Cu2 S2 Se2 Si1 Zn1 in #5, hydrogen in an interstitial position (H_i), at the chemical potential limit most favorable to the defect by r²SCAN with HSE06 band edges -> defect formation energy E^f for a mid-gap Fermi level 1.85 eV
B1 Cu1 S1 Se1 in #9, substitutional silicon on the boron site (SiB) by r²SCAN with HSE06 band edges -> ε(1+/1-) − Ev 1.89 eV, Ec − ε(1+/1-) 0.49 eV
SrAg2SiS4 in I222, Li on Sr's site by r²SCAN with HSE06 band edges -> ε(0/1-) − Ev 0.04 eV, Ec − ε(0/1-) 1.67 eV
KPr(SO4)2 in P-1, (001) surface, ending in O over SO and O by r2SCAN -> change in distance of the outermost O atoms from the slab midplane on relaxation -0.35 Å